Formula, Space group, Method, Result
SrAu4Al2, I4/mmm, DFT-r2SCAN, states at the Fermi level per eV per atom of its element (Sr 4d) 0.38; states at the Fermi level per eV per atom of its element (Au 5d) 0.073; states at the Fermi level per eV per atom of its element (Al 3p) 0.37
YNiGa2Al4, P4/mmm, DFT-r2SCAN, states at the Fermi level per eV per atom of its element (Y 4d) 0.26; states at the Fermi level per eV per atom of its element (Ni 3d) 0.077; states at the Fermi level per eV per atom of its element (Ga 4s) 0.020; states at the Fermi level per eV per atom of its element (Ga 4p) 0.17; states at the Fermi level per eV per atom of its element (Al 3p) 0.13
UWB4, Cmmm, DFT-r2SCAN, states at the Fermi level per eV per atom of its element (U 6d) 0.19; states at the Fermi level per eV per atom of its element (U 5f) 1.28; states at the Fermi level per eV per atom of its element (W 5d) 0.54; states at the Fermi level per eV per atom of its element (B 2p) 0.052
ordered Ni3In0.2Al0.8, P4/mmm, DFT-r2SCAN, states at the Fermi level per eV per atom of its element (Ni 3d) 0.59; states at the Fermi level per eV per atom of its element (In 5s) 0.11; states at the Fermi level per eV per atom of its element (In 5p) 0.13; states at the Fermi level per eV per atom of its element (Al 3p) 0.13
ZrTa5Nb6, Immm, DFT-r2SCAN, states at the Fermi level per eV per atom of its element (Zr 4d) 1.33; states at the Fermi level per eV per atom of its element (Ta 5d) 1.12; states at the Fermi level per eV per atom of its element (Nb 4d) 1.29
In2Ga, I4/mcm, DFT-r2SCAN, states at the Fermi level per eV per atom of its element (In 5s) 0.12; states at the Fermi level per eV per atom of its element (In 5p) 0.26; states at the Fermi level per eV per atom of its element (Ga 4s) 0.10; states at the Fermi level per eV per atom of its element (Ga 4p) 0.26
ordered Mg0.5Zn1.5Rh, P2_1/m, DFT-r2SCAN, states at the Fermi level per eV per atom of its element (Rh 4d) 0.52; states at the Fermi level per eV per atom of its element (Zn 3d) 0.013
Sc5Zr3N8, R-3m, DFT-r2SCAN, states at the Fermi level per eV per atom of its element (Sc 3d) 0.27; states at the Fermi level per eV per atom of its element (Zr 4d) 0.42; states at the Fermi level per eV per atom of its element (N 2p) 0.073
Ta3MoZn8, P3m1, DFT-r2SCAN, states at the Fermi level per eV per atom of its element (Ta 5d) 0.74; states at the Fermi level per eV per atom of its element (Mo 4d) 0.85; states at the Fermi level per eV per atom of its element (Zn 3d) 0.017
Sc2NiB6, Pbam, DFT-r2SCAN, states at the Fermi level per eV per atom of its element (Sc 3d) 0.46; states at the Fermi level per eV per atom of its element (Ni 3d) 0.89; states at the Fermi level per eV per atom of its element (B 2p) 0.17
Zr5P2Te4, R-3m, r²SCAN+rVV10, states at the Fermi level per eV per atom of its element (Zr 4d) 0.45; states at the Fermi level per eV per atom of its element (P 3p) 0.046; states at the Fermi level per eV per atom of its element (Te 5s) 0.007; states at the Fermi level per eV per atom of its element (Te 5p) 0.11
Fe3AlC, R-3m, DFT-r2SCAN, states at the Fermi level per eV per atom of its element (Fe 3d) 0.96; states at the Fermi level per eV per atom of its element (Al 3p) 0.080; states at the Fermi level per eV per atom of its element (C 2p) 0.066